Calculated properties

Calculations on SnZr2Pb3O9 (space group Pm) with rSCAN yield an average electron effective mass of 0.39 m0.